First-principles data

Calculations on the (001) surface of NbPtSi [Pnma] (3.7 Å film) with HSE06 yield a workfunction of 4.3 eV.

Calculations on a SrPdNiGa5(010) slab [Imm2] (film thickness 17.8 Å) with HSE12s yield a workfunction of 3.9 eV.